HSE06 ΔSCF on r2SCAN geometries predicts that Sc replacing Hf in zircon-type hafnium(IV) silicate (charge -1, atom: Hf with 8 O at 2.07 to 2.29 Å, 3.6 Å from the defect) (remark: such values missed their lab check, which had only other elements; the frozen core may make Hf's shifts 10 to 20% too large) has a Hf 4f BE shift vs. pristine crystal of -0.37 eV.